{"compound": "chalcopyrite InGaP2", "space_group": "I-42d", "system": "(001) surface, ending in half a plane of InGa over 2 P, from the bulk band edges", "method": "HSE06 hybrid DFT", "electron affinity [eV]": 2.83}
{"compound": "BiCuO₂", "space_group": "P2₁/m", "system": "(001) face, O termination above Bi, from the bulk band edges", "method": "r²SCAN+rVV10", "electron affinity [eV]": 3.48}
{"compound": "Ta₂O₅", "space_group": "C2", "system": "(001) face, O termination above Ta, from the bulk band edges", "method": "HSE06 hybrid DFT", "electron affinity [eV]": 6.57, "experiment": "Ta2O5 (phase not stated): electron affinity = 3.3 eV"}
{"compound": "Cd2SnSiAs4", "space_group": "I-4", "system": "(101) surface, ending in Cd over As and Sn, from the bulk band edges", "method": "r²SCAN+rVV10", "electron affinity [eV]": 4.36}
{"compound": "Ba₂Mn₂Sb₂O", "space_group": "P6₃/mmc", "system": "(0001) face, Mn termination above Sb, from the bulk band edges", "method": "r²SCAN+rVV10", "electron affinity [eV]": 3.84}
{"compound": "FeIn(BO₃)₂", "space_group": "R3̄", "system": "(011̄2) face, a half layer of B₂O₂ termination above 2 O, from the bulk band edges", "method": "HSE06 hybrid DFT", "electron affinity [eV]": 4.99}
{"compound": "KLi₂BO₃", "space_group": "Pnma", "system": "(010) face, Li termination above O, from the bulk band edges", "method": "r2SCAN meta-GGA", "electron affinity [eV]": 0.14}
{"compound": "Y₂CrO₆", "space_group": "C2/c", "system": "(201̄) face, 2 O termination above O, from the bulk band edges", "method": "r2SCAN meta-GGA", "electron affinity [eV]": 5.04}